| compound | method | remark | Schottky barrier to the valence band [eV] |
|---|---|---|---|
| interface between Co3Fe and amorphous ZrO2 | r2SCAN with HSE06 band edges | a learned potential made the glass; doubtful | 3.62 |
| interface between TiV and amorphous ZrO2 | r2SCAN with HSE06 band edges | a learned potential made the glass; doubtful | 4.06 |
| interface between Tl3Ni and amorphous HfO2 | r2SCAN with HSE06 band edges | a learned potential made the glass; doubtful | 3.99 |
| Cmcm NbB(001) on C2/m BiSe2(10-1) | r2SCAN+rVV10 with HSE06 band edges | this method failed a lab check: a barrier's change between two metals on one substrate | 0.590 |
| Pt(111)/1L-PbI2 junction | r2SCAN+rVV10 with HSE06 band edges | this method failed a lab check: a barrier's change between two contacts, against spectra | 2.05 |
| interface between Mg3Cu and amorphous ZrO2 | r2SCAN with HSE06 band edges | a learned potential made the glass; doubtful | 4.39 |
| interface between Y3Ir and amorphous HfO2 | r2SCAN with HSE06 band edges | a learned potential made the glass; doubtful | 4.58 |
| Lu3Al on amorphous Al2O3 | r2SCAN with HSE06 band edges | a learned potential made the glass; doubtful | 4.91 |
| Im-3m Mo(110) on a R-3m Bi2Se3(0001) substrate | r2SCAN+rVV10 with HSE06 band edges | this method failed a lab check: a barrier's change between two metals on one substrate | 0.841 |
| I4/m Nb4N5(001) on Fm-3m PbSe(100) | r2SCAN+rVV10 with HSE06 band edges | this method failed a lab check: a barrier's change between two metals on one substrate | 0.980 |
| interface between LaTl and amorphous HfO2 | r2SCAN with HSE06 band edges | a learned potential made the glass; doubtful | 4.62 |
| interface between AlV and amorphous Al2O3 | r2SCAN with HSE06 band edges | a learned potential made the glass; doubtful | 4.64 |